ZnLi₂AsS₄ [I4̄2m, #121] by r²SCAN+SOC (remark: doubtful: it includes the strain energy of another functional's geometry) => heat of formation -0.80 eV atom⁻¹
PbZr₃Sr₄O₁₂ [Im3̄m, #229] by MACE-MPA-0 (machine-learned potential) => heat of formation -2.95 eV atom⁻¹
Ga5P4As [R3m] by HSE06 hybrid DFT (remark: doubtful: it includes the strain energy of another functional's geometry) => heat of formation -0.50 eV atom⁻¹
SrSnSeO6 [P312] by r2SCAN meta-GGA => heat of formation -1.69 eV atom⁻¹
LiAgTa2Se6 [R3] by MACE-MPA-0 (machine-learned potential) => heat of formation -0.55 eV atom⁻¹
ZnNaRbS₂ [C2/c, #15] by PBEsol+D3(BJ) (remark: doubtful: it includes the strain energy of another functional's geometry) => heat of formation -1.17 eV atom⁻¹
TlNaO [R3̄m, #166] by DFT-LDA => heat of formation -1.06 eV atom⁻¹
In₂CdGeO₆ [R3̄, #148] by SCAN (remark: doubtful: it includes the strain energy of another functional's geometry) => heat of formation -1.66 eV atom⁻¹
La3Pb2Ga [P-3m1] by HSE06 hybrid DFT => heat of formation -0.62 eV atom⁻¹
PdTa₂Sb₃ [P4̄m2, #115] by PET-OMAD-S (machine-learned potential) => heat of formation -0.18 eV atom⁻¹
PbCs₂ClI₄Br [I4mm, #107] by BLYP (remark: doubtful: it includes the strain energy of another functional's geometry) => heat of formation -1.01 eV atom⁻¹
Ta₅HfN₆ [P6̄m2, #187] by DFT-LDA (remark: doubtful: it includes the strain energy of another functional's geometry) => heat of formation -1.81 eV atom⁻¹